{"formula": "(2×2)-O/Ru(0001) with 1/4 ML of O at hcp sites", "case": "MoO2Cl2 adsorbed on a full inhibitor layer of (dimethylamino)trimethylsilane (bound by SiMe3(NMe2) → SiC3H9* + C2H6N*; 1.1 per nm²), in-plane cell area 1.76 nm²", "xc": "r2SCAN+rVV10", "remark": "the inhibitors move aside, over an unknown barrier", "closest approach of the molecule's Cl to any surface Ru atom [Å]": 2.44, "closest approach of the molecule's Mo to any surface Ru atom [Å]": 2.70, "closest approach of the molecule's Mo to any surface O atom [Å]": 2.06, "Δz of the precursor's Mo from the undisturbed layer's top heavy atom, positive above it [Å]": -1.5, "net molecular charge in the adsorbed state (Bader partitioning) [e]": -0.73}